First-principles data

Formula	Symmetry	Case	Theory	Remark	Result
4H-SiC	-	defect pair of a vanadium-on-silicon substitution and a phosphorus-on-silicon substitution, 4H polytype, charge 0, spin 1, on the quasi-cubic site of Si and the quasi-cubic site of Si, about C1 symmetry, nucleus: Si with 4 C at 1.84 to 1.90 Å, 3.09 Å from the atom with the most spin	DD-PBE0 on HSE06 geometries	-	Voronoi atomic spin population ρ 0.010 electrons
monoclinic HfO₂	P2₁/c	defect pair of a magnesium-on-hafnium substitution and a carbon-on-oxygen substitution (Mg_Hf–C_O), charge -1, spin 1/2, on the O site with 3 Hf at a mean 2.08 Å, about C1 symmetry, nucleus: Hf with 6 O at 2.08 to 2.31 Å and 1 C at 2.21 Å, 2.21 Å from the atom with the most spin	DFT-HSE06	this charge is never the stable one	Voronoi atomic spin population ρ 0.016 electrons; PAW-sphere s spin population of the atom 0.001 electrons; d-orbital spin population in the atom's PAW sphere 0.010 electrons
monoclinic ZrO₂	P2₁/c	defect pair of an oxygen vacancy defect and a silicon-on-zirconium substitution (Vac_O–Si_Zr), charge -1, spin 1/2, on the O site with 3 Zr at a mean 2.09 Å, about C1 symmetry, nucleus: Si with 2 O at 1.69 to 1.72 Å and 1 Zr at 2.77 Å, part of the defect and with the most spin	PBEsol on HSE06 geometries	-	Voronoi atomic spin population ρ 0.445 electrons
beta-Si₃N₄	-	palladium-on-silicon substitution (Pd_Si), charge 0, spin 1, about C1 symmetry, nucleus: Si with 4 N at 1.71 to 1.75 Å, 2.89 Å from the atom with the most spin	DFT-HSE06	the ground state is unsure	Voronoi atomic spin population ρ 0.003 electrons; PAW-sphere s spin population of the atom -0.001 electrons; net p-electron spin within the atom's projector augmented-wave sphere -0.002 electrons; d-orbital spin population in the atom's PAW sphere 0.003 electrons
rutile SnO2	P42/mnm	Os on Sn's site, charge +3, spin 1/2, about D2h symmetry, nucleus: Sn with 6 O at 2.03 to 2.23 Å, 3.8 Å from the atom with the most spin, mean of 4 alike	PBEsol on HSE06 geometries	-	Voronoi atomic spin population ρ 0.002 electrons
ZB InP	-	defect pair of hydrogen at an interstitial site and a boron-on-indium substitution (Hᵢ–B_In), charge 0, spin 1/2, about C3v symmetry, nucleus: In with 4 P at 2.55 to 2.58 Å, 6.67 Å from the atom with the most spin, mean of 3 alike	PBEsol on HSE06 geometries	this charge is never the stable one	Voronoi atomic spin population ρ 0.010 electrons
zinc-blende GaP	-	defect pair of hydrogen at an interstitial site and a zinc-on-gallium substitution (Hᵢ–Zn_Ga), charge -1, spin 1/2, about Cs symmetry, nucleus: P with 1 H at 1.51 Å, 3 Ga at 2.34 to 2.58 Å and 1 Zn at 2.42 Å, 2.58 Å from the atom with the most spin	DD-PBE0 on HSE06 geometries	this charge is never the stable one	Voronoi atomic spin population ρ 0.100 electrons
alpha-Al2O3	R-3c	Ga on Al's site next to Hf on Al's site, charge 0, spin 1/2, about C3 symmetry, nucleus: Hf with 6 O at 2.04 to 2.09 Å, part of the defect, 2.67 Å from the atom with the most spin	PBEsol on HSE06 geometries	this charge is never the stable one	Voronoi atomic spin population ρ 0.195 electrons
diamond cubic Si	Fd-3m	W on Si's site, charge -1, spin 1/2, about D2d symmetry, nucleus: Si with 3 Si at 2.35 to 2.36 Å and 1 W at 2.41 Å, 2.41 Å from the atom with the most spin, mean of 4 alike	PBEsol on HSE06 geometries	-	Voronoi atomic spin population ρ 0.026 electrons
C	Fd-3m	Ge on C's site next to interstitial C, charge -1, spin 1/2, about Cs symmetry, nucleus: C with 4 C at 1.38 to 1.55 Å, 1.38 Å from the atom with the most spin	r2SCAN on HSE06 geometries	-	Voronoi atomic spin population ρ -0.002 electrons
zinc-blende SiGe	-	defect pair of hydrogen at an interstitial site and a gallium-on-silicon substitution (Hᵢ–Ga_Si), an ordered alloy, charge -1, spin 1/2, about Cs symmetry, nucleus: Si with 1 H at 1.58 Å and 3 Ge at 2.37 Å, with the most spin	r2SCAN on HSE06 geometries	this charge is never the stable one; probably depends on the cell's size	Voronoi atomic spin population ρ 0.136 electrons
HfZrO₄	Pc	defect pair of a lanthanum-on-zirconium substitution and a fluorine-on-oxygen substitution (La_Zr–F_O), polar orthorhombic phase, Hf and Zr in alternate (001) planes, charge +1, spin 1/2, on the O site with 2 Hf and 1 Zr at a mean 2.11 Å, about C1 symmetry, nucleus: La with 7 O at 2.29 to 2.94 Å and 1 F at 2.47 Å, part of the defect, 2.32 Å from the atom with the most spin	r2SCAN on HSE06 geometries	a lower, rearranged state exists	Voronoi atomic spin population ρ 0.034 electrons
hafnon (HfSiO₄)	-	manganese-on-hafnium substitution (Mn_Hf), charge -2, spin 5/2, about D2d symmetry, nucleus: Si with 4 O at 1.60 to 1.64 Å, 3.0 Å from the atom with the most spin, mean of 2 alike	r2SCAN on HSE06 geometries	-	Voronoi atomic spin population ρ 0.001 electrons
hexagonal La₂O₃	-	defect pair of a lanthanum vacancy defect and a silicon-on-lanthanum substitution (Vac_La–Si_La), charge -1, spin 1/2, about C1 symmetry, nucleus: Si with 4 O at 1.63 to 1.68 Å and 1 La at 3.25 Å, part of the defect, 3.85 Å from the atom with the most spin	DD-PBE0 on HSE06 geometries	this charge is never the stable one	Voronoi atomic spin population ρ 0.000 electrons
cubic BN	-	defect pair of a silicon-on-boron substitution and an oxygen-on-nitrogen substitution (Si_B–O_N), charge +1, spin 1/2, about Cs symmetry, nucleus: Si with 1 O at 1.66 Å and 3 N at 1.69 to 1.75 Å, part of the defect, 2.54 Å from the atom with the most spin	r2SCAN on HSE06 geometries	this charge is never the stable one	Voronoi atomic spin population ρ 0.162 electrons
C-type Y₂O₃	-	aluminum-on-yttrium substitution (Al_Y), charge +2, spin 1, on the Y site with 6 O at a mean 2.28 Å, about C2 symmetry, nucleus: Y with 6 O at 2.22 to 2.43 Å, 2.24 Å from the atom with the most spin, mean of 2 alike	DD-PBE0 on HSE06 geometries	-	Voronoi atomic spin population ρ -0.013 electrons
wurtzite AlN	-	selenium-on-nitrogen substitution (Se_N), charge 0, spin 1/2, about Cs symmetry, nucleus: Al with 4 N at 1.86 to 1.90 Å, 4.96 Å from the atom with the most spin, mean of 2 alike	DFT-HSE06	-	Voronoi atomic spin population ρ 0.011 electrons; PAW-sphere s spin population of the atom 0.004 electrons; net p-electron spin within the atom's projector augmented-wave sphere 0.003 electrons; d-orbital spin population in the atom's PAW sphere 0.001 electrons